DFT results

Calculations on the (010) surface plane of TiSi (titanium monosilicide) (space group Cmmm, no. 65) (10.3 Å thick film) with r2SCAN+rVV10 yield a density of states within about 0.2 eV of the Fermi energy of 0.675 states/eV per atom.
Calculations on the (010) surface of Y5TiN6 (space group C2/m) (10.1 Å film) with HSE06 yield a density of states within about 0.2 eV of the Fermi energy of 0.223 states/eV per atom.
Calculations on the (110) surface of ZrPtIn (space group F-43m) (4.5 Å film) with r2SCAN+SOC yield a density of states within about 0.2 eV of the Fermi energy of 1.140 states/eV per atom.
Calculations on the (0001) surface of Ag8Cu (space group P-31m) (13.9 Å film) with PBEsol yield a density of states within about 0.2 eV of the Fermi energy of 0.317 states/eV per atom.
Calculations on the (11-20) surface plane of Ti4GaSn (space group P-6m2, no. 187) (6.9 Å thick film) with r²SCAN yield a density of states within about 0.2 eV of the Fermi energy of 1.048 states/eV per atom.
With r²SCAN, we obtain for HgTl (space group Pm-3m, no. 221) a density of states within about 0.2 eV of the Fermi energy of 0.510 states/eV per atom and an average vF of 11.29 10⁵ m/s.
With PBEsol, we obtain for the (110) surface plane of AuZn4Ga (space group P4/mmm, no. 123) (7.3 Å thick film) (remark: doubtful) a density of states within about 0.2 eV of the Fermi energy of 0.243 states/eV per atom.
Calculations on a (101) film of ScZrSe (about 10 Å thick (on the ordered crystal's own axes), with Y for the outermost Sc) with vdW-DF2 yield a density of states within about 0.2 eV of the Fermi energy of 0.931 states/eV per atom.
Calculations on ScZrGe (space group P4/nmm, no. 129) with HSE06 yield a density of states within about 0.2 eV of the Fermi energy of 0.385 states/eV per atom.
Calculations on the (10-10) surface plane of MnNiSe2 (space group P-3m1, no. 164) (9.4 Å thick film) with PBEsol+SOC yield a density of states within about 0.2 eV of the Fermi energy of 0.475 states/eV per atom and a largest local magnetic moment (spin contribution) of 3.914 μ_B.
Calculations on the (100) surface plane of AuAg2SiSe4 (space group I-42m, no. 121) (14.4 Å thick film) with r²SCAN yield a density of states within about 0.2 eV of the Fermi energy of 0.503 states/eV per atom.
Calculations on Ag6InAl (space group R-3, no. 148) with r²SCAN yield a density of states within about 0.2 eV of the Fermi energy of 0.231 states/eV per atom.
Calculations on the (010) surface plane of TiPt2 (space group Immm, no. 71) (5.7 Å thick film) with r2SCAN+SOC yield a density of states within about 0.2 eV of the Fermi energy of 0.946 states/eV per atom.
With r²SCAN, we obtain for InB2P2As (space group P3m1, no. 156) a density of states within about 0.2 eV of the Fermi energy of 0.107 states/eV per atom.
Calculations on an ultrathin sheet of MoReS3Te (space group Pm, no. 6) (5 layers thick) with r²SCAN (remark: doubtful: the cells may differ in a second way, such as a distortion that only some of them made, so their differences needn't come from the stated change) yield a density of states within about 0.2 eV of the Fermi energy of 0.613 states/eV per atom.
With PBEsol, we obtain for the (10-11) surface plane of W7Co6 (space group R-3m, no. 166) (8.1 Å thick film) a density of states within about 0.2 eV of the Fermi energy of 1.134 states/eV per atom.